Computed values

Crystal  Space group  Case  Method  Vacuum work function [eV]  experiment
VMn2B4  Immm  (015) surface  r2SCAN  4.6  -
L12 TiIr₃(221) surface  -  -  r2SCAN  4.7  -
hexagonal Sc₄SbS₃(101̄6) surface  P6₃/mmc, No. 194  -  r2SCAN+rVV10  3.6  -
tetragonal ZrInAl(116) surface  I4₁/amd, No. 141  -  r2SCAN+rVV10  4.4  -
tetragonal HfTe₄(210) surface  P4/mcc, No. 124  -  r2SCAN+rVV10  4.6  -
hexagonal AuSb(101̄0) surface  P6₃/mmc, No. 194  -  r2SCAN  4.4  -
orthorhombic platinum silicide(210) surface  -  -  r2SCAN  5.2  PtSi (Pnma): work function = 4.97 eV
YHf2N3  I4/mmm  (110) surface  r2SCAN  1.7  -
rhombohedral Sc₂RuZn₃(022̄1) surface  R3̄m, No. 166  -  r2SCAN  3.8  -
orthorhombic NbCuGe(012) surface  Pnma, No. 62  -  r2SCAN  4.3  -
cubic ThTl₃(110) surface  Pm3̄m, No. 221  -  r2SCAN  3.8  -
orthorhombic Ag₅Sn₃(110) surface  Cmcm, No. 63  -  r2SCAN  4.3  -
orthorhombic LuWN₂(012) surface  Pnma, No. 62  -  r2SCAN+rVV10  4.0  -
Sr3Pd2P3  Cmcm  (010) surface  r2SCAN  3.1  -
Ti4SiC2  Cmcm  (010) surface  r2SCAN  4.6  -
monoclinic YMoB₃(112̄) surface  P2₁/m, No. 11  -  r2SCAN  3.6  -